DFT results

When Hᵢ-Mg_Al in wurtzite aluminum nitride (P6₃mc) (net spin 0 μB at charge 0 and 1 μB at charge -1, in a metastable form at charge -1) is calculated with HSE06 hybrid DFT (remark: one charge is never the lowest (negative U); such energies were too low in their lab check), the vertical excitation energy from the defect level to the CBM, initial charge state -1 is 4.22 eV and the Eem for hole capture at q = -1 (vertical, if radiative) is 1.37 eV.
When a substrate-free layer, 0.61 nm thick, parallel to the (110) plane of Mo₃Al (Pm3̄n) (7 atomic layers, both faces Mo-terminated and cut 0.87 Å above the next Al layer, 300 K, current along [001]) is calculated with PBEsol on rescaled r2SCAN geometries (remark: not checked against measurements; functionals differ widely on its moments), the ballistic conductance per unit width at E − EF = -0.2 eV is 5.60 G₀/nm, the ballistic conductance per unit width at E − EF = -0.1 eV is 6.39 G₀/nm, the ballistic conductance per unit width at E − EF = +0.1 eV is 8.50 G₀/nm and the ballistic conductance per unit width at E − EF = +0.2 eV is 7.24 G₀/nm.